| Compound | Symmetry | System | Theory | Remark | Result |
|---|---|---|---|---|---|
| orthorhombic YZn$_2$Al | Amm2 | - | hybrid DFT (HSE06) | doubtful: it includes the strain energy of another functional's geometry | heat of formation -0.43 eV/atom |
| orthorhombic Li$_2$HgGeS$_2$Te$_2$ | Fmm2 | - | hybrid DFT (HSE06) | without LO-TO splitting | highest Γ-point phonon frequency 387 1/cm |
| orthorhombic Ca$_2$Au | Cmce | ε_[100] = -1%, uniaxial | BLYP | - | computed band gap 0.00 eV |
| cubic Mn$_2$CoGe | F$\bar{4}$3m | - | r²SCAN+rVV10 | doubtful: the run may have ended in a false, metastable or unconverged electronic or spin state | mean density of states in a window of roughly ±0.2 eV centred on E$_F$ 0.543 states/eV per atom; average electron speed at the Fermi level 3.811 10⁵ m/s; spin polarisation near the Fermi level -31.02 %; largest atomic spin magnetic moment 3.792 μ_B |
| tetragonal W$_2$GaP | P4mm | - | HSEsol | - | elastic stiffness c13 143.6 GPa; elastic stiffness c33 244.7 GPa; elastic stiffness c44 190.9 GPa; Poisson's ratio (Hill) 0.204; v$_L$ (polycrystal) 5.468 km s⁻¹; shear sound speed (polycrystalline) 3.335 km s⁻¹ |
| orthorhombic MoPd | Pmma | - | HISS | - | mean density of states in a window of roughly ±0.2 eV centred on E$_F$ 0.496 states/eV per atom; average electron speed at the Fermi level 5.311 10⁵ m/s |
| hexagonal Mo$_3$Rh$_2$Pt | P$\bar{6}$m2 | lattice parameters set to Mo$_3$Rh$_2$Ni values | hybrid DFT (HSE06) | - | computed band gap 0.00 eV |
| trigonal Sn$_3$S$_3$Se$_2$Te | P3m1 | - | rVV10 | without LO-TO splitting | highest Γ-point phonon frequency 297 1/cm |